Simulation summary

We ran r2SCAN meta-GGA on BaZnO2 (P3121) and found that its B_0 is 93 GPa.

We ran r2SCAN meta-GGA on Ge substituting for Ga in Ti3GaC (R-3m) (1 in 7) and found that its length of lattice vector a is 5.860 Å, its cell length c is 7.180 Å, its mean dopant-site bond length (CN = 12) is 2.913 Å and its relative change in volume per atom is -0.130 %.